Simulation summary

[PBEsol on HSE06 geometries] C in Fd-3m, Hg on C's site, charge -1, spin 1/2, about C3v symmetry, nucleus: C with 4 C at 1.52 to 1.54 Å, 3.67 Å from the atom with the most spin, mean of 3 alike (remark: a mean over unlike nuclei or directions): A_iso(¹³C) = 5.98 MHz, ¹³C anisotropic hyperfine parameter b (A∥ = a + 2b) = 1.15 MHz, Voronoi spin population of the atom = 0.008 electrons
[HSE06] monoclinic ZrO2 in P21/c, C-C pair (C_O–C_O), charge +1, spin 1/2, on the O site with 3 Zr at a mean 2.09 Å and the O site with 3 Zr at a mean 2.09 Å, about C1 symmetry, nucleus: C with 1 C at 1.29 Å and 3 Zr at 2.24 to 2.69 Å, part of the defect, 1.29 Å from the atom with the most spin: A_iso(¹³C) = 6.33 MHz, ¹³C anisotropic hyperfine parameter b (A∥ = a + 2b) = 21.7 MHz, Voronoi spin population of the atom = 0.238 electrons, s-projected spin magnetization within the atom's PAW sphere = 0.004 electrons, atomic p spin population ρp (PAW sphere) = 0.103 electrons